Calculated properties

Calculations on Cu3Zr3O [#227] with r²SCAN (remark: metallic, and in good metals electrons carry most of the heat) yield a Pugh's ratio B/G of 2.28, a speed of longitudinal sound waves of 5.65 km/s, a sound velocity v_T (shear mode) of 2.97 km/s, a v_m of 3.32 km/s, a T_D of 403 K and a minimum lattice thermal conductivity of 1.1 W m-1 K-1.
Calculations on ordered SnTe0.5Se0.5 [#26] with r2SCAN+rVV10 yield a Pugh's ratio B/G of 1.56, a speed of longitudinal sound waves of 2.90 km/s, a sound velocity v_T (shear mode) of 1.70 km/s, a v_m of 1.89 km/s, a T_D of 181 K and a minimum lattice thermal conductivity of 0.36 W m-1 K-1.